First-principles data

## Be3(PO4)2·2H2O (No. 15)
r²SCAN results
electron effective mass: 0.56 mₑ

## C8H10Cl3PTi (P-1)
r²SCAN+rVV10 results
electron effective mass: 21.00 mₑ

## Sn2PbGeTe4 (No. 10)
r²SCAN+rVV10 results
electron effective mass: 0.15 mₑ

## RbLaMnS3 (Cmcm)
r²SCAN+rVV10 results
electron effective mass: 2.50 mₑ

## ZrTe2S6 (No. 12)
r²SCAN+rVV10 results
electron effective mass: 0.53 mₑ

## Sn2TiSe6 (No. 12)
r²SCAN+rVV10 results
electron effective mass: 1.10 mₑ

## Ba6TeSe5 (No. 12)
r²SCAN+rVV10 results
electron effective mass: 0.42 mₑ

## Ga2LiKFr4F12 (No. 166)
r²SCAN results
electron effective mass: 0.42 mₑ

## PbLi2RbF5 (No. 123)
r²SCAN results
electron effective mass: 1.50 mₑ

## YK2SbSe4 (No. 10)
r²SCAN+rVV10 results
electron effective mass: 0.36 mₑ

## Zn2TeSe (No. 8)
r²SCAN+rVV10 results
electron effective mass: 0.13 mₑ

## SnPtO4 (No. 10)
r²SCAN results
electron effective mass: 0.45 mₑ